Computed values

With HSE06 on r2SCAN+rVV10 geometries, we obtain for w-ZnO:Be with Be at 4.17% of cation sites (no applied stress, one SQS realization with cell contents Zn46Be2O48) (remark: this method missed its lab check) a theoretical E_gap (counting any defect levels) of 2.69 eV.